According to DFT-r2SCAN, Gd2MnN3 (space group Immm, no. 71) has an electron band mass of 1.00 mₑ. At the DFT-r2SCAN level, Sc2NiCu6 (space group C2/m, no. 12) shows a Sc 3d orbital occupancy per atom of 2.1, a centre of gravity of the occupied Sc 3d states with respect to the Fermi energy of -2.52 eV, a Ni 3d orbital occupancy per atom of 8.9, a centre of gravity of the occupied Ni 3d states with respect to the Fermi energy of -2.13 eV, a Cu 3d orbital occupancy per atom of 9.7 and a centre of gravity of the occupied Cu 3d states with respect to the Fermi energy of -3.25 eV. At the DFT-r2SCAN level, Hf2Ti2N3 (space group C2/m, no. 12) shows an elastic modulus c44 of 147 GPa, an elastic modulus c55 of 119 GPa, an elastic modulus c66 of 173 GPa, an elastic modulus c15 of 28.7 GPa, an elastic modulus c25 of -13.7 GPa and an elastic modulus c35 of -7.2 GPa. According to r2SCAN+rVV10, C16H15ClN2O (space group P-1) has a mh* along b of 1.2 mₑ and a valence-band hole effective mass at an angle of 6° to the reciprocal axis a* of 37 mₑ. According to DFT-r2SCAN, BeMoN2 (space group P63mc) has a distance to the convex hull of 49 meV atom⁻¹, a cohesive energy of the solid of 5.62 eV atom⁻¹ and a mass density of 6.18 g/cm³. At the DFT-r2SCAN level, SrNi2S4 (space group P21/m, no. 11) shows a distance to the convex hull of 86 meV atom⁻¹, a cohesive energy of the solid of 4.23 eV atom⁻¹ and a mass density of 4.12 g/cm³. According to r2SCAN+rVV10, Y4Cu3Bi8 (space group P-4m2, no. 115) has an ε2 at 3 eV excluding the intraband (Drude) term of 16 and an ε2 at 5 eV excluding the intraband (Drude) term of 7.1. According to DFT-r2SCAN, AgAl7 (space group Fmmm, no. 69) has an ε2 at 3 eV excluding the intraband (Drude) term of 9.9 and an ε2 at 5 eV excluding the intraband (Drude) term of 2.0. At the DFT-r2SCAN level, HfNi3Ga2 (space group P63/mmc, no. 194) shows an elastic modulus c11 of 291 GPa, an elastic modulus c12 of 140 GPa, an elastic modulus c13 of 112 GPa, an elastic modulus c33 of 263 GPa and an elastic modulus c44 of 64.2 GPa. According to r2SCAN shifted to the HSE06 gap, K2Pb(BO3)2 (space group R-3m, no. 166) has an ordinary refractive index at 589 nm of 1.85 and a refractive index for 589 nm light polarised parallel to the c-axis of 1.74. According to r2SCAN+rVV10, TiMoTe3F (space group P3m1, no. 156) has an elastic modulus c11 of 128 GPa, an elastic modulus c12 of 36.8 GPa, an elastic modulus c13 of 15.3 GPa, an elastic modulus c33 of 42.9 GPa, an elastic modulus c44 of 15.6 GPa and an elastic modulus c14 of 3.2 GPa. At the DFT-r2SCAN level, CoCu14Ga (space group Amm2) shows a Ga 4p orbital occupancy per atom of 2.9 and a centre of gravity of the occupied Ga 4p states with respect to the Fermi energy of -4.26 eV.